Computed values

vdW-DF-C09 run on Pb2MgSe2Te (P-3m1, no. 164), uniaxial strain ∥ [0001]: +2.4% finished: frequency of the lowest Γ-point optical mode (negative values denote imaginary frequencies) = 53.40 1/cm
rev-vdW-DF2 run on FeZnTe2 (P-4m2, no. 115), biaxially strained by +3.6% in the (001) plane, cell otherwise fixed (remark: doubtful) finished: electronic DOS in a window of about ±0.4 eV centered on the Fermi energy = 0.798 states/eV per atom
r2SCAN run on NaNbO3 (R3m, no. 160), +1.5% equibiaxial strain in (0001) finished: computed band gap = 2.86 eV; vs experiment: unstrained NaNbO3 (orthorhombic perovskite, Pbcm): band gap 3.45 eV
r2SCAN run on TiPtSi (F-43m) finished: frequency of the lowest Γ-point optical mode (negative values denote imaginary frequencies) = 255.9 1/cm
SevenNet-0 (machine-learned potential) run on Ca2ScNbO6 (Pmm2) finished: ΔEf = -3.01 eV atom⁻¹
r2SCAN run on InVO4 (Cmcm) finished: magnetization M = 0.00 μB/atom
PBE run on V4Ni4SnSi3 (P-43m, no. 215) finished: electronic DOS in a window of about ±0.4 eV centered on the Fermi energy = 0.923 states/eV per atom, spin polarisation of the electronic states near the Fermi level = 73.33 %, largest local spin magnetic moment μ_spin = 1.207 μB
PBEsol run on HfTaTi2Si4 (Pm, no. 6) finished: ⟨d⟩ from the Ta site to its 7 NNs = 2.681 Å
PBE run on Nb2TaMoP4 (P-6m2, no. 187), in the unit cell of W2TaMoP4 finished: electronic DOS in a window of about ±0.4 eV centered on the Fermi energy = 0.324 states/eV per atom
LDA run on OsCoSb4 (P2/m), -1% biaxial strain in the (001) plane finished: maximum first-shell Sb–neighbour separation r_max = 2.881 Å, strain along the (001) plane normal = 0.448 %
PBEsol run on C40 VSi2 (P6422), -1.6% uniaxial strain along [11-20] finished: electronic DOS in a window of about ±0.2 eV centered on the Fermi energy = 0.588 states/eV per atom, strain-induced change in total energy = 3.991 meV atom⁻¹, tension-positive uniaxial stress = -6.293 GPa
PBE run on GeSi5C2 (Pmm2, no. 25) finished: electronic DOS in a window of about ±0.2 eV centered on the Fermi energy = 0.086 states/eV per atom